First-principles data

gas-phase abstraction Ni(Me-amd)2 + OH → Ni(CH3NC(CH2)NCH3)(Me-amd) + H2O, Me-amd: N,N'-dimethylacetamidinate; ωB97M-V//ωB97X-D3(BJ); Eckart tunneling factor at the highest transition state (100 °C): 1; Eckart tunneling factor at the highest transition state (200 °C): 1; Eckart tunneling factor at the highest transition state (300 °C): 1; Eckart tunneling factor at the highest transition state (400 °C): 1
gas-phase ligand exchange Ru(CH3)Cp(CO)2 + SiH3N(CH3)2 → Ru(N(CH3)2)Cp(CO)2 + SiH3CH3; ωB97M-V//ωB97X-D3(BJ); Eckart tunneling factor at the highest transition state (100 °C): 1.1; Eckart tunneling factor at the highest transition state (200 °C): 1; Eckart tunneling factor at the highest transition state (300 °C): 1; Eckart tunneling factor at the highest transition state (400 °C): 1
gas-phase ligand exchange NbCp(CO)4 + AlCl3 → NbCl(CO)4 + AlCpCl2; ωB97M-V//ωB97X-D3(BJ); Eckart tunneling factor at the highest transition state (100 °C): 1; Eckart tunneling factor at the highest transition state (200 °C): 1; Eckart tunneling factor at the highest transition state (300 °C): 1; Eckart tunneling factor at the highest transition state (400 °C): 1
the gas-phase protolysis NiCp2 + CH3C(O)OH → Ni(CH3C(O)O)Cp + CpH; ωB97M-V//ωB97X-D3(BJ); Eckart tunneling factor at the highest transition state (100 °C): 3.9; Eckart tunneling factor at the highest transition state (200 °C): 2.2; Eckart tunneling factor at the highest transition state (300 °C): 1.7; Eckart tunneling factor at the highest transition state (400 °C): 1.5
the gas-phase protolysis MoOF4 + H2O2 → MoO(OOH)F3 + HF; ωB97M-V//ωB97X-D3(BJ); Eckart tunneling factor at the highest transition state (100 °C): 1.3; Eckart tunneling factor at the highest transition state (200 °C): 1.2; Eckart tunneling factor at the highest transition state (300 °C): 1.1; Eckart tunneling factor at the highest transition state (400 °C): 1.1
Ir(acac)(CO)2 + TiCl4 → IrCl(CO)2 + Ti(acac)Cl3 (gas phase), acac: acetylacetonate; ωB97M-V//ωB97X-D3(BJ); Eckart tunneling factor at the highest transition state (100 °C): 1; Eckart tunneling factor at the highest transition state (200 °C): 1; Eckart tunneling factor at the highest transition state (300 °C): 1; Eckart tunneling factor at the highest transition state (400 °C): 1
gas-phase metathesis [Cu(acac)2] + Al(C2H5)3 → [Cu(C2H5)(acac)] + Al(C2H5)2(acac), acac: acetylacetonate; ωB97M-V//ωB97X-D3(BJ); Eckart tunneling factor at the highest transition state (100 °C): 1; Eckart tunneling factor at the highest transition state (200 °C): 1; Eckart tunneling factor at the highest transition state (300 °C): 1; Eckart tunneling factor at the highest transition state (400 °C): 1
the gas-phase protolysis Ti(CH3)2Cp2 + N2H4 → Ti(NH2NH)(CH3)Cp2 + CH4; ωB97M-V//ωB97X-D3(BJ); Eckart tunneling factor at the highest transition state (100 °C): 8.2; Eckart tunneling factor at the highest transition state (200 °C): 3; Eckart tunneling factor at the highest transition state (300 °C): 2; Eckart tunneling factor at the highest transition state (400 °C): 1.7
homogeneous gas-phase protolytic reaction between Ga(C2H5)(OH)2 and H2O producing Ga(OH)3 and C2H6; ωB97M-V//ωB97X-D3(BJ); Eckart tunneling factor at the highest transition state (100 °C): 5.2; Eckart tunneling factor at the highest transition state (200 °C): 2.5; Eckart tunneling factor at the highest transition state (300 °C): 1.8; Eckart tunneling factor at the highest transition state (400 °C): 1.5
protolysis of Al(N(CH3)2)3 by N2H4 in the gas phase, giving Al(N(CH3)2)2(NH2NH) and HN(CH3)2; ωB97M-V//ωB97X-D3(BJ); Eckart tunneling factor at the highest transition state (100 °C): 1; Eckart tunneling factor at the highest transition state (200 °C): 1; Eckart tunneling factor at the highest transition state (300 °C): 1; Eckart tunneling factor at the highest transition state (400 °C): 1
ligand redistribution NbBr5(g) + BCl3(g) → NbBr4Cl(g) + BBrCl2(g); ωB97M-V//ωB97X-D3(BJ); Eckart tunneling factor at the highest transition state (100 °C): 1; Eckart tunneling factor at the highest transition state (200 °C): 1; Eckart tunneling factor at the highest transition state (300 °C): 1; Eckart tunneling factor at the highest transition state (400 °C): 1
homogeneous gas-phase protolytic reaction between SiHCl(OCH3)2 and CH3OH producing SiH(OCH3)3 and HCl; ωB97M-V//ωB97X-D3(BJ); Eckart tunneling factor at the highest transition state (100 °C): 1; Eckart tunneling factor at the highest transition state (200 °C): 1; Eckart tunneling factor at the highest transition state (300 °C): 1; Eckart tunneling factor at the highest transition state (400 °C): 1
gas-phase ligand exchange Rh(C2H4)2(acac) + SiH3N(CH3)2 → Rh(N(CH3)2)(C2H4)2 + SiH3OC(CH3)(CHC(CH3)(O)), acac: acetylacetonate; ωB97M-V//ωB97X-D3(BJ); Eckart tunneling factor at the highest transition state (100 °C): 1; Eckart tunneling factor at the highest transition state (200 °C): 1; Eckart tunneling factor at the highest transition state (300 °C): 1; Eckart tunneling factor at the highest transition state (400 °C): 1
ligand redistribution SiHCl3(g) + Ga(CH3)3(g) → SiHCl2CH3(g) + Ga(CH3)2Cl(g); ωB97M-V//ωB97X-D3(BJ); Eckart tunneling factor at the highest transition state (100 °C): 1; Eckart tunneling factor at the highest transition state (200 °C): 1; Eckart tunneling factor at the highest transition state (300 °C): 1; Eckart tunneling factor at the highest transition state (400 °C): 1
gas-phase protolysis Si(CH3)(N(CH3)2)(OCH3)2 + CH3OH → Si(N(CH3)2)(OCH3)3 + CH4; ωB97M-V//ωB97X-D3(BJ); Eckart tunneling factor at the highest transition state (100 °C): 3.5; Eckart tunneling factor at the highest transition state (200 °C): 2; Eckart tunneling factor at the highest transition state (300 °C): 1.6; Eckart tunneling factor at the highest transition state (400 °C): 1.4
the gas-phase protolysis SiClI(CH3)2 + HI → SiClI2CH3 + CH4; ωB97M-V//ωB97X-D3(BJ); Eckart tunneling factor at the highest transition state (100 °C): 1.1; Eckart tunneling factor at the highest transition state (200 °C): 1.1; Eckart tunneling factor at the highest transition state (300 °C): 1; Eckart tunneling factor at the highest transition state (400 °C): 1